DFT results

Within r2SCAN, Nb8MoRh7 (Cmmm, orthorhombic) (large pair separation) (remark: doubtful) is found to have an energy change ΔE on forming the pair from isolated defects of -0.507 eV.
Within r2SCAN+D3(BJ)-ATM, Ir6Cu6Al11Ga (P1, triclinic) (short dopant–dopant distance) (remark: doubtful: the cells may differ in a second way, such as a distortion that only some of them made, so their differences needn't come from the stated change) is found to have an energy change ΔE on forming the pair from isolated defects of -0.183 eV.
As14In2Te19 (P1) (middle pair) was studied in LDA (remark: doubtful: it includes the strain energy of another functional's geometry), where its energy change ΔE on forming the pair from isolated defects equals -0.298 eV.
Ta4CdRh11 (Ama2, orthorhombic) (large pair separation) was studied in TM (remark: doubtful: it includes the strain energy of another functional's geometry), where its energy change ΔE on forming the pair from isolated defects equals 0.056 eV.
Sc4Sn2S7N (Immm) (far pair) was studied in SCAN (remark: doubtful: it includes the strain energy of another functional's geometry), where its energy change ΔE on forming the pair from isolated defects equals 0.335 eV.
Within HISS, Ir7SbSi10 (Pm, monoclinic) (middle dopant pair) (remark: doubtful: it includes the strain energy of another functional's geometry) is found to have an energy change ΔE on forming the pair from isolated defects of -0.595 eV.
W9Tl2Si16 (P1, triclinic) (short dopant–dopant distance) was studied in PET-MAD-S 1.6 (machine-learned potential), where its energy change ΔE on forming the pair from isolated defects equals -0.437 eV.
Within GFN1-xTB (tight binding), SiGe17C2 (Pm) (far pair) (remark: doubtful: it includes the strain energy of another functional's geometry) is found to have an energy change ΔE on forming the pair from isolated defects of 0.047 eV.